Calculated properties

r²SCAN run on GaAl3P3As (space group Pm), neutral Al-on-P antisite (next to 3 Al and 1 Ga), 32-atom cell, from the pure elements finished: defect formation enthalpy ΔHf = 4.11 eV
r²SCAN run on Co3Cu2Al8 (110) (space group Cmmm, #65), 6.5 Å thick finished: density of states within about 0.2 eV of the Fermi energy = 0.536 states/eV per atom